Calculated properties

Within PET-OMat-S (machine-learned potential), layered perovskite F4K2Ni (+2.4% equibiaxial strain in (001)) is found to have an energy relative to the unstrained cell of 5.190 meV/atom and a mean in-plane stress, positive in tension of 2.103 GPa.

Within DFT (PBEsol), zinc blende GaN (F-43m) ((110) biaxial strain, ε_∥ = +2.4%, ε_⊥ = 0) is found to have an energy relative to the unstrained cell of 17.65 meV/atom and a mean in-plane stress, positive in tension of 10.02 GPa.

Al8MoTi3 (Amm2) ([100] axis strained uniaxially by -1.5%) was studied in MACE-MPA-0 (machine-learned potential), where its energy relative to the unstrained cell equals 1.089 meV/atom and its uniaxial stress, positive in tension equals -1.475 GPa.

NaSc2AuO4 (C2/m) (-0.8% uniaxial strain along [100]) was studied in DFT (PBE), where its energy relative to the unstrained cell equals 0.523 meV/atom and its uniaxial stress, positive in tension equals -1.347 GPa.

Within PET-OMat-S (machine-learned potential), CeYCo4Si4 (C2/m) (-2% biaxial strain in the (001) plane) is found to have an energy relative to the unstrained cell of 10.42 meV/atom and a mean in-plane stress, positive in tension of -5.775 GPa.

InLi2Sb (P4/mmm) ((001) biaxial strain, ε_∥ = +2.4%, ε_⊥ = 0) was studied in PET-OMat-S (machine-learned potential), where its energy relative to the unstrained cell equals 5.990 meV/atom and its mean in-plane stress, positive in tension equals 1.661 GPa.

CoHf6Ni3Si6 (Cm) (-0.75% equibiaxial strain in (001)) was studied in PET-OMat-S (machine-learned potential), where its energy relative to the unstrained cell equals 1.507 meV/atom and its mean in-plane stress, positive in tension equals -2.176 GPa.

Sn2Si3Ge5 (I-4m2) (+2.4% biaxial strain in the (001) plane, other dimensions held) was studied in rSCAN (remark: doubtful), where its energy relative to the unstrained cell equals 13.58 meV/atom.

In6IrO8Si2 (Fm-3m) ((001) biaxial strain, ε_∥ = -3.6%, ε_⊥ = 0) was studied in SevenNet-0 (machine-learned potential), where its energy relative to the unstrained cell equals 24.33 meV/atom and its mean in-plane stress, positive in tension equals -7.486 GPa.

Within DFT (PBEsol), MgZnO2 (Pmc21) (+3% shear strain between [001] and [100]) is found to have an energy relative to the unstrained cell of 1.415 meV/atom and a shear stress of 1.275 GPa.

h-BN (+2% equibiaxial strain in (0001)) was studied in GFN1-xTB (tight binding), where its energy relative to the unstrained cell equals 23.41 meV/atom and its mean in-plane stress, positive in tension equals 19.54 GPa.

Cd2SeTe (P-4m2) (-2.4% biaxial strain in the (001) plane) was studied in bond-order (force field), where its energy relative to the unstrained cell equals 5.705 meV/atom and its mean in-plane stress, positive in tension equals -1.304 GPa.

InGaAs2 (Cm) (+1.6% uniaxial strain along [010]) was studied in DFT (PBEsol), where its energy relative to the unstrained cell equals 1.481 meV/atom and its uniaxial stress, positive in tension equals 1.196 GPa.

WCrO4 (Immm) (+1.5% shear strain between [001] and [010]) was studied in PET-OMat-S (machine-learned potential) (remark: doubtful: it relaxed to a cell whose proportions differ from the given one's by over 8%), where its energy relative to the unstrained cell equals 0.771 meV/atom and its shear stress equals 1.453 GPa.

Al3PAsSb (P3m1) (+2% uniaxial strain along [11-20]) was studied in DFT (PBE), where its energy relative to the unstrained cell equals 2.845 meV/atom and its uniaxial stress, positive in tension equals 1.850 GPa.

As4In6PSb (R3) (uniaxial [1-100] strain of +1%, laterally clamped) was studied in DFT (PBE), where its energy relative to the unstrained cell equals 0.596 meV/atom and its uniaxial stress, positive in tension equals 0.787 GPa.

Al2O3 (R3m) ((0001) biaxial strain, ε_∥ = +1.5%, ε_⊥ = 0) was studied in rigid-ion Morse (force field), where its energy relative to the unstrained cell equals 7.648 meV/atom and its mean in-plane stress, positive in tension equals 8.971 GPa.

NbP (P-6m2) (-0.75% biaxial strain in the (0001) plane) was studied in PET-MAD-S 1.6 (machine-learned potential), where its energy relative to the unstrained cell equals 1.548 meV/atom and its mean in-plane stress, positive in tension equals -2.095 GPa.

L12 MnNi3 (Pm-3m) ((001) biaxial strain, ε_∥ = -2.25%, ε_⊥ = 0) was studied in SevenNet-l3i5 (machine-learned potential), where its energy relative to the unstrained cell equals 14.12 meV/atom and its mean in-plane stress, positive in tension equals -9.190 GPa.

Within Tersoff (force field), GeSi3 (R3m) (+1.2% biaxial strain in the (0001) plane) is found to have an energy relative to the unstrained cell of 3.782 meV/atom and a mean in-plane stress, positive in tension of 2.408 GPa.

Within DFT (PBEsol), F4NaSc (R-3m) ([0001] axis strained uniaxially by +2.4%) is found to have an energy relative to the unstrained cell of 1.387 meV/atom and a uniaxial stress, positive in tension of 1.668 GPa.

GaSeTeTl (R3m) ([1-100], [0001] shear strain component = +1.2%) was studied in PBE+D3(BJ), where its energy relative to the unstrained cell equals 0.200 meV/atom and its shear stress equals 0.180 GPa.

Within rigid-ion Morse (force field), MgO5Zn4 (Cm) (-1.2% equibiaxial strain in (100)) is found to have an energy relative to the unstrained cell of 1.811 meV/atom and a mean in-plane stress, positive in tension of -2.054 GPa.

ceria (CeO2) ((001) biaxial strain, ε_∥ = +1%, ε_⊥ = 0) was studied in DFT (PBEsol), where its energy relative to the unstrained cell equals 3.234 meV/atom and its mean in-plane stress, positive in tension equals 4.472 GPa.

layered CoLiO2 (R-3m) ([0001] axis strained uniaxially by +1.5%) was studied in DFT (PBE), where its energy relative to the unstrained cell equals 0.949 meV/atom and its uniaxial stress, positive in tension equals 2.925 GPa.

Within DFT (r2SCAN), Hf3ZrO8 (P-42m) (-2.25% biaxial strain in the (001) plane, other dimensions held) (remark: doubtful) is found to have an energy relative to the unstrained cell of 23.31 meV/atom.

Within r2SCAN+rVV10, HfZrN (Cmmm) (-0.8% biaxial strain in the (100) plane) (remark: doubtful: it includes the strain energy of another functional's geometry) is found to have an energy relative to the unstrained cell of 7.189 meV/atom.

cubic BaO3Zr (Pm-3m) ((110) biaxial strain, ε_∥ = +2%, ε_⊥ = 0) was studied in AM05, where its energy relative to the unstrained cell equals 12.85 meV/atom and its mean in-plane stress, positive in tension equals 6.822 GPa.

Within MACE-MPA-0 (machine-learned potential), PbSeSnTe (P4/mmm) ((001) biaxial strain, ε_∥ = +3%, ε_⊥ = 0) is found to have an energy relative to the unstrained cell of 16.88 meV/atom and a mean in-plane stress, positive in tension of 2.633 GPa.

Within r2SCAN+D3(BJ), 2H-SnS2 (P-3m1) (-2.4% biaxial strain in the (0001) plane) is found to have an energy relative to the unstrained cell of 14.65 meV/atom and a mean in-plane stress, positive in tension of -4.352 GPa.

tetragonal O2Zr ([001] axis strained uniaxially by +1.2%) was studied in MACE-MPA-0 (machine-learned potential), where its energy relative to the unstrained cell equals 1.309 meV/atom and its uniaxial stress, positive in tension equals 2.899 GPa.

Within PET-OMat-S (machine-learned potential), Pt6TiSi2 (P-6) (-1% biaxial strain in the (0001) plane) is found to have an energy relative to the unstrained cell of 1.556 meV/atom and a mean in-plane stress, positive in tension of -1.687 GPa.